DFT results

With GGA-PBEsol, we obtain for NiMoNb2 (space group P4/mmm) a volume of 15.2 Å³ per atom.

Calculations on AlGa2InO6 (space group C2/c) with vdW-DF2 (remark: doubtful: it includes the strain energy of another functional's geometry) yield an energy of formation of -2.21 eV per atom.

Calculations on Cu5CdAs2S6Se2 (space group P1) (middle one of the dopant pairs) with r²SCAN yield a shortest distance between the two Cd atoms of 5.457 Å.

With GGA-PBEsol, we obtain for Cu substituting for Si in La4Si2Sb (space group I-42d) (substituted fraction x = 1/8) a density of states within about 0.4 eV of the Fermi level of 0.761 states/eV per atom.

Calculations on Pd2ScY (space group P4/mmm) with PET-MAD-S 1.6 (machine-learned potential) yield a shear modulus (Hill average) of 30.02 GPa, a Young's modulus (Hill average) of 80.62 GPa, an elastic constant C11 of 128.7 GPa, an elastic constant C12 of 59.61 GPa, an elastic constant C13 of 65.95 GPa and an elastic constant C33 of 129.8 GPa.

With WC, we obtain for PbCu4GeS4Se2 (space group Cm) (remark: doubtful: it includes the strain energy of another functional's geometry) an energy of mixing from Cu2GeS2Se and Cu2PbS2Se in the Imm2 structure of 13.33 meV/atom.

With r²SCAN, we obtain for a neutral Tl vacancy in a sheet of RuTlOCl4 (28-atom cell) a work function of 6.99 eV.

With HSEsol, we obtain for AlNi4Hf2Mg(10-10) surface (space group P-3m1) (slab thickness = 10.7 Å) a density of states within about 0.2 eV of the Fermi level of 0.415 states/eV per atom.

With r²SCAN, we obtain for In substituting for Al (site 2 of 7) in WAl4 (space group Cm) (1 in 24) a substitution energy of 1.06 eV.

Calculations on Na3Sr3La3O2F16 (space group P1) (far pair) with GGA-PBEsol (remark: doubtful: the reference from which the result counts may be unsound) yield an interaction energy of the pair (negative for attraction) of -0.081 eV.

Calculations on the (110) surface of CdAs2 (space group Pna21) (9.9 Å film) with r²SCAN yield a computed smallest direct gap of 1.269 eV.

With LDA, we obtain for a neutral Sc-on-Al antisite in Sc2MoAl3 (space group R-3m) (24-atom cell, from the pure elements) a defect formation energy of 1.44 eV.